Compound & System & Method & Remark & Surface excess energy per unit area relative to the parent crystal and gaseous H2O at 0 K, averaged over both sides [J/m2] & Total energy referenced to the bulk monoclinic (P21/c) crystal and isolated H2O molecules at T = 0 K [meV per cation] \\
\hline
isolated slab with 2 metal-atom layers built from bulk ferroelectric Pca21 HfO2 in the (001) orientation & polarization along c, H2O adsorbed on both sides, 2 per side per 26 Å² surface cell & one-shot HSE06 on r2SCAN+rVV10 orbitals and geometries & not checked against measurements; includes the effect of the field from its faces' net charge; it may have no barrier to the lower form; only metastable & 0.054 & 116.4 \\